formula  case  theory  remark  shortest bond from adsorbate N to surface Ga [Å]  largest change in N-H bond length on adsorption [Å]
NH2 on GaAs(100)(2×2) terminated by As dimers carrying one H per dimer  coverage 0.78 per nm², intact  r2SCAN+rVV10  a self-trapped state could be lower; the gap nearly closes, so it's sensitive to the cell and method; at best metastable, as a reacted form is lower in r2SCAN+rVV10  2.12  -0.006